According to DFT (r2SCAN), the (1 0 1) facet of AlInTi4N2 (Pmmn, No. 59) has a surface energy γ of 1.67 J m⁻².
According to r²SCAN+rVV10, the (21-30) surface of YGa3Te6 (P-31c) has a surface energy γ of 0.39 J m⁻².
At the DFT (r2SCAN) level, the (3 1 0) facet of dichromium boride (Cr2B) (I4/mcm, No. 140) (NSP calculation) shows a surface energy γ of 4.03 J m⁻².
At the DFT (r2SCAN) level, the (0 0 1) facet of Mo8Al3N16 (P2/m, No. 10) shows a surface energy γ of 1.04 J m⁻².
At the DFT (r2SCAN) level, the (1 0 1) facet of TaCu5Pm2Ba4O14 (P4/mbm, No. 127) shows a surface energy γ of 1.27 J m⁻².
At the r²SCAN+rVV10 level, the (1 0 0) facet of Sb2SeS2 (C2/m, No. 12) shows a surface energy γ of 0.17 J m⁻².
According to DFT (r2SCAN), the (1 1 2) facet of Al4Cu9Sr (I4/mcm, No. 140) has a surface energy γ of 1.53 J m⁻².
At the DFT (r2SCAN) level, the (1 0 -1) facet of AlInCu2Se2S2 (P1, No. 1) shows a surface energy γ of 0.50 J m⁻².
According to DFT (r2SCAN), the (1 0 0) facet of Mo6LiNa3Se8 (P-1, No. 2) has a surface energy γ of 0.41 J m⁻².
At the DFT (LDA) level, the (2 1 1) facet of CsCl-type InPd shows a surface energy γ of 1.16 J m⁻².
At the DFT (r2SCAN) level, the (1 0 2) facet of Mg3B2N4 (Ccce, No. 68) shows a surface energy γ of 0.90 J m⁻².
According to r²SCAN+rVV10, the (1 1 0) facet of ordered BeTe0.5Se0.5 (Cmmm, No. 65) has a surface energy γ of 0.41 J m⁻².